Hf3CoIrCuInSb2 in P3m1 by r2SCAN => density ρ 11.37 g cm⁻³, energy relative to the most stable decomposition products 29 meV/atom, cohesion energy 5.34 eV/atom
MgCdS2 in P4/mmm by r²SCAN+rVV10 => density ρ 4.40 g cm⁻³, energy relative to the most stable decomposition products 49 meV/atom, cohesion energy 3.52 eV/atom
Zr8CuB15 in P-6m2, no spin by r2SCAN => density ρ 6.20 g cm⁻³, cohesion energy 6.87 eV/atom, density of states at the Fermi level 0.194 per eV per atom
AgHg2BS4 in Pmn2_1 by r2SCAN => density ρ 6.46 g cm⁻³, energy relative to the most stable decomposition products 29 meV/atom, cohesion energy 3.00 eV/atom
HgAl4 in P2_1/m by r2SCAN => density ρ 5.70 g cm⁻³, cohesion energy 2.93 eV/atom, density of states at the Fermi level 0.35 per eV per atom
Sr3BrCl5 in C2/m by r²SCAN+rVV10 => density ρ 2.84 g cm⁻³, energy relative to the most stable decomposition products 92 meV/atom, cohesion energy 4.29 eV/atom
Mg2Sb4SiBr8 in P3m1 by r²SCAN+rVV10 => density ρ 4.12 g cm⁻³, cohesion energy 3.03 eV/atom
CuCd2InS4 in I-42m by r2SCAN => density ρ 4.76 g cm⁻³, energy relative to the most stable decomposition products 11 meV/atom, cohesion energy 3.24 eV/atom
Sr3As8Te3 in C2/m by r²SCAN+rVV10 => density ρ 5.20 g cm⁻³, energy relative to the most stable decomposition products 51 meV/atom, cohesion energy 3.53 eV/atom, density of states at the Fermi level 0.07 per eV per atom
LaWN2 in Pnma by r2SCAN => density ρ 10.55 g cm⁻³, energy relative to the most stable decomposition products 214 meV/atom, cohesion energy 6.39 eV/atom, density of states at the Fermi level 0.09 per eV per atom
LiLa2SbO6 in P2_1/c by r2SCAN => density ρ 6.48 g cm⁻³, energy relative to the most stable decomposition products -11 meV/atom, cohesion energy 5.77 eV/atom
HfZr2S in P42/n by r2SCAN => density ρ 8.56 g cm⁻³, energy relative to the most stable decomposition products 122 meV/atom, cohesion energy 5.99 eV/atom, density of states at the Fermi level 0.63 per eV per atom
LaScGe in I4/mmm by r2SCAN => density ρ 5.45 g cm⁻³, energy relative to the most stable decomposition products -33 meV/atom, density of states at the Fermi level 0.51 per eV per atom
LiMg5Nb5O17(SO4) in P1, no spin by r²SCANh => density ρ 3.87 g cm⁻³
BaY2Hf4Te12 in C2/m by r2SCAN => density ρ 6.15 g cm⁻³, energy relative to the most stable decomposition products 34 meV/atom, cohesion energy 4.59 eV/atom
Al2Nb6O11 in P-3m1 by r2SCAN => density ρ 5.88 g cm⁻³, energy relative to the most stable decomposition products -34 meV/atom, cohesion energy 6.79 eV/atom
Rb3AsSe4 in Pnma by r2SCAN => density ρ 3.81 g cm⁻³, energy relative to the most stable decomposition products -33 meV/atom, cohesion energy 2.89 eV/atom
ThTc4Ge2 in Pnnm by r2SCAN => density ρ 10.73 g cm⁻³, energy relative to the most stable decomposition products 62 meV/atom, cohesion energy 5.95 eV/atom, density of states at the Fermi level 0.63 per eV per atom
Zr6CuAu2 in P-62m by r2SCAN => density ρ 9.04 g cm⁻³, energy relative to the most stable decomposition products 90 meV/atom, cohesion energy 5.25 eV/atom, density of states at the Fermi level 1.23 per eV per atom
Ag (elemental silver) in C2/m by PBEsol => density ρ 9.75 g cm⁻³, energy relative to the most stable decomposition products 70 meV/atom, density of states at the Fermi level 0.30 per eV per atom [expt.: Ag (Fm-3m): density = 10.5 g/cm³ (pure)]
LiPt4CuZnAl in P4/mmm by PBEsol => density ρ 14.47 g cm⁻³, energy relative to the most stable decomposition products 22 meV/atom, density of states at the Fermi level 0.28 per eV per atom
Ta5W17GaTe in I4mm by r2SCAN => density ρ 17.29 g cm⁻³, energy relative to the most stable decomposition products 83 meV/atom, cohesion energy 7.56 eV/atom, density of states at the Fermi level 0.41 per eV per atom
Th2Ru2In in Cmmm by PBEsol => density ρ 11.32 g cm⁻³, energy relative to the most stable decomposition products 13 meV/atom, density of states at the Fermi level 0.94 per eV per atom
β-bismuth fluoride by r2SCAN => density ρ 7.94 g cm⁻³, energy relative to the most stable decomposition products -319 meV/atom, cohesion energy 3.82 eV/atom [expt.: BiF3 (cubic, Fm-3m): density = 8.3 g/cm³ (298 K); BiF3 (phase not stated): cohesive energy = 3.47 eV per atom (heats of formation)]
MnFe6Co in R-3m by r2SCAN => density ρ 7.78 g cm⁻³, energy relative to the most stable decomposition products 68 meV/atom, cohesion energy 4.50 eV/atom, density of states at the Fermi level 0.44 per eV per atom
ThCr2Si2-type SrPd2Sb2 in I4/mmm by r2SCAN => density ρ 7.59 g cm⁻³, energy relative to the most stable decomposition products 12 meV/atom, cohesion energy 3.83 eV/atom, density of states at the Fermi level 0.36 per eV per atom
Ag5Ga6O12 in I-4 by r2SCAN => density ρ 6.04 g cm⁻³, energy relative to the most stable decomposition products 121 meV/atom, cohesion energy 4.19 eV/atom, density of states at the Fermi level 0.34 per eV per atom
GeSe2 (germanium diselenide) in P-3m1 by r²SCAN+rVV10 => density ρ 5.55 g cm⁻³, energy relative to the most stable decomposition products 122 meV/atom, cohesion energy 3.32 eV/atom [expt.: GeSe2 (amorphous): density = 4.16 g/cm³ (293 K); GeSe2 (phase not stated): cohesive energy = 3.14 eV per atom (heats of formation)]
spinel CdGa2O4 in Fd-3m by r2SCAN => density ρ 6.57 g cm⁻³, energy relative to the most stable decomposition products -12 meV/atom, cohesion energy 4.45 eV/atom [expt.: density = 6.62 g/cm³ (spinel, X-ray density)]
PdSnS in Pca2_1 by r²SCAN+rVV10 => density ρ 7.36 g cm⁻³, energy relative to the most stable decomposition products -32 meV/atom, cohesion energy 4.23 eV/atom
Nb4MnAlSi2 in I4/mcm by r2SCAN => density ρ 6.76 g cm⁻³, energy relative to the most stable decomposition products 89 meV/atom, cohesion energy 5.74 eV/atom, density of states at the Fermi level 0.45 per eV per atom
CaSb2O4 in C2/m by r2SCAN => density ρ 4.77 g cm⁻³, cohesion energy 4.66 eV/atom